DFT results

Calculations on a neutral S vacancy (site 1 of 4) in WMoS2Se2 (P3m1, No. 156) (supercell of 36 atoms) with PBE+D3(BJ) yield an average outward relaxation of the first-neighbor shell around the defect of 0.015 Å and a maximum displacement of a host atom from its unrelaxed position of 0.082 Å.
Calculations on neutral Sb on the Na site in NaSbSeTe (R3m, No. 160) (supercell of 28 atoms) with PBEsol yield an average outward relaxation of the first-neighbor shell around the defect of -0.129 Å and a maximum displacement of a host atom from its unrelaxed position of 0.174 Å.
Calculations on a neutral Sn vacancy in SnSi5 (I-4m2, No. 119) (supercell of 30 atoms) with PBEsol yield an average outward relaxation of the first-neighbor shell around the defect of -0.502 Å and a maximum displacement of a host atom from its unrelaxed position of 0.635 Å.
With r²SCAN+rVV10, we obtain for a neutral Se vacancy (site 1 of 4) in NbW3Se8 (Pmm2, No. 25) (supercell of 24 atoms) an average outward relaxation of the first-neighbor shell around the defect of -0.067 Å and a maximum displacement of a host atom from its unrelaxed position of 0.088 Å.
Calculations on a neutral Te vacancy in Nb2S3Te (P3m1, No. 156) (supercell of 24 atoms) with PBE+D3(BJ) yield an average outward relaxation of the first-neighbor shell around the defect of 0.124 Å and a maximum displacement of a host atom from its unrelaxed position of 0.355 Å.
With PBEsol, we obtain for a neutral Ag vacancy (site 1 of 4) in Ag2BiO3 (Pc, No. 7) (supercell of 24 atoms) an average outward relaxation of the first-neighbor shell around the defect of 0.191 Å and a maximum displacement of a host atom from its unrelaxed position of 0.317 Å.
With PBEsol, we obtain for neutral Na on the As site in NaMnAs (P4/nmm, No. 129) (supercell of 24 atoms) an average outward relaxation of the first-neighbor shell around the defect of -0.069 Å and a maximum displacement of a host atom from its unrelaxed position of 0.346 Å.
Calculations on a neutral N vacancy (site 3 of 4) in GeSi2N4 (R3m) (28-atom cell) with PBEsol yield an average outward relaxation of the first-neighbor shell around the defect of -0.009 Å and a maximum displacement of a host atom from its unrelaxed position of 0.194 Å.
Calculations on a neutral S vacancy (site 1 of 3) in ZrSnS3Se (P3m1, No. 156) (supercell of 24 atoms) with PBE+D3(BJ) yield an average outward relaxation of the first-neighbor shell around the defect of 0.015 Å and a maximum displacement of a host atom from its unrelaxed position of 0.666 Å.
With PBE, we obtain for a neutral Mg vacancy in PbMg2S3O12 (P63/m, No. 176) (supercell of 36 atoms) an average outward relaxation of the first-neighbor shell around the defect of 0.485 Å and a maximum displacement of a host atom from its unrelaxed position of 0.930 Å.
With PBE, we obtain for a neutral Al vacancy (site 3 of 6) in Al3AsSb2 (P3m1, No. 156) (supercell of 48 atoms) an average outward relaxation of the first-neighbor shell around the defect of -0.219 Å and a maximum displacement of a host atom from its unrelaxed position of 0.261 Å.
Calculations on a neutral Au vacancy in B11 TiAu (P4/nmm, No. 129) (supercell of 32 atoms) with PBE yield an average outward relaxation of the first-neighbor shell around the defect of -0.037 Å and a maximum displacement of a host atom from its unrelaxed position of 0.069 Å.